Crystal, Space group, Method, Result
Y4PSe2Te, P2/m, r2SCAN meta-GGA, reflectance (589 nm) 30.38 %; n at 589 nm 1.402; imaginary refractive index (589 nm) 1.512; n at 193 nm 2.042; imaginary refractive index (193 nm) 1.915
RuTa₇, "I4/mmm, No. 139", r2SCAN meta-GGA, V/N 17 Å3/atom